Sr₂CaBi₂ (P3̄m1, #164) / r2SCAN+rVV10 / Sr-projected mean phonon frequency: 104 1/cm / Ca-projected mean phonon frequency: 120 1/cm / Bi-projected mean phonon frequency: 68 1/cm
HfGeS₄ (Cmc2₁, #36) / r2SCAN+rVV10 / Hf-projected mean phonon frequency: 134 1/cm / Ge-projected mean phonon frequency: 181 1/cm / S-projected mean phonon frequency: 260 1/cm
La2ZnPdO6 (P21/c) / r2SCAN / La-projected mean phonon frequency: 129 1/cm / Zn-projected mean phonon frequency: 187 1/cm / Pd-projected mean phonon frequency: 262 1/cm / O-projected mean phonon frequency: 387 1/cm
CaGa2As2 (P63/mmc) / r2SCAN / Ca-projected mean phonon frequency: 167 1/cm / Ga-projected mean phonon frequency: 161 1/cm / As-projected mean phonon frequency: 161 1/cm
CaCu₂S₂ (P3̄m1, #164) / r2SCAN / Ca-projected mean phonon frequency: 191 1/cm / Cu-projected mean phonon frequency: 96 1/cm / S-projected mean phonon frequency: 248 1/cm
MnPtPaO₆ (C2/c, #15) / r2SCAN / Mn-projected mean phonon frequency: 244 1/cm / Pt-projected mean phonon frequency: 183 1/cm / Pa-projected mean phonon frequency: 135 1/cm / O-projected mean phonon frequency: 433 1/cm
Ag6GeO4(SO4) (I41/amd) / r2SCAN / Ag-projected mean phonon frequency: 99 1/cm / Ge-projected mean phonon frequency: 278 1/cm / S-projected mean phonon frequency: 648 1/cm / O-projected mean phonon frequency: 458 1/cm
fergusonite LuNbO₄ (C2/c, #15) / r2SCAN / Lu-projected mean phonon frequency: 129 1/cm / Nb-projected mean phonon frequency: 265 1/cm / O-projected mean phonon frequency: 448 1/cm
K₂Cu₃P₄O₁₂F₄ (P2₁/c, #14) / r2SCAN / K-projected mean phonon frequency: 119 1/cm / Cu-projected mean phonon frequency: 186 1/cm / P-projected mean phonon frequency: 634 1/cm / O-projected mean phonon frequency: 512 1/cm / F-projected mean phonon frequency: 358 1/cm
Ag2ZnSnTe3S (Cm) / r2SCAN+rVV10 / centroid of the phonon DOS: 123 1/cm / Debye temperature θD from the average phonon frequency: 235 K / widest phononic band gap: 45 1/cm / zero-point energy correction: 22.8 meV atom⁻¹ / specific heat capacity at constant volume cV (T = 298 K): 0.236 J g⁻¹ K⁻¹
HgCdTe2 (P3m1) / r2SCAN+rVV10 / centroid of the phonon DOS: 92 1/cm / Debye temperature θD from the average phonon frequency: 177 K / widest phononic band gap: 0 1/cm / zero-point energy correction: 17.1 meV atom⁻¹ / specific heat capacity at constant volume cV (T = 298 K): 0.172 J g⁻¹ K⁻¹
In₂GeSe (I4̄2d, #122) / r2SCAN+rVV10 / centroid of the phonon DOS: 133 1/cm / Debye temperature θD from the average phonon frequency: 256 K / widest phononic band gap: 25 1/cm / zero-point energy correction: 24.8 meV atom⁻¹ / specific heat capacity at constant volume cV (T = 298 K): 0.251 J g⁻¹ K⁻¹
Cu₂HgSnSe₂S₂ (Fmm2, #42) / r2SCAN / centroid of the phonon DOS: 152 1/cm / Debye temperature θD from the average phonon frequency: 291 K / widest phononic band gap: 24 1/cm / zero-point energy correction: 28.2 meV atom⁻¹ / specific heat capacity at constant volume cV (T = 298 K): 0.282 J g⁻¹ K⁻¹
NiV3O8 (P1) / r2SCAN+U / Ni-projected mean phonon frequency: 229 1/cm / V-projected mean phonon frequency: 336 1/cm / O-projected mean phonon frequency: 446 1/cm
KLi₆IrO₆ (R3̄m, #166) / r2SCAN / K-projected mean phonon frequency: 126 1/cm / Li-projected mean phonon frequency: 468 1/cm / Ir-projected mean phonon frequency: 188 1/cm / O-projected mean phonon frequency: 421 1/cm
TaSe₂ (R3̄m, #166) / r2SCAN+rVV10 / Ta-projected mean phonon frequency: 114 1/cm / Se-projected mean phonon frequency: 175 1/cm